{"formula": "NbWZn₄", "sg": "F-43m", "xc": "r2SCAN meta-GGA", "interband ε_2 at 3 eV": 23, "interband ε_2 at 5 eV": 7.6}
{"formula": "Pt₆CuGa₂", "sg": "P4₂/mnm", "xc": "r2SCAN meta-GGA", "Pt-5d N(E_F) per eV per Pt atom": 0.68, "Cu-3d N(E_F) per eV per Cu atom": 0.26, "Ga-4s N(E_F) per eV per Ga atom": 0.067, "Ga-4p N(E_F) per eV per Ga atom": 0.24}
{"formula": "Pd₆Bi₂Te", "sg": "Immm", "xc": "r2SCAN meta-GGA", "Pd-4d N(E_F) per eV per Pd atom": 0.32, "Bi-6s N(E_F) per eV per Bi atom": 0.047, "Bi-6p N(E_F) per eV per Bi atom": 0.49, "Te-5s N(E_F) per eV per Te atom": 0.048, "Te-5p N(E_F) per eV per Te atom": 0.47}
{"formula": "Sc2CoCu", "sg": "P4/mmm", "xc": "r2SCAN meta-GGA", "Sc-3d N(E_F) per eV per Sc atom": 0.52, "Co-3d N(E_F) per eV per Co atom": 0.23, "Cu-3d N(E_F) per eV per Cu atom": 0.089}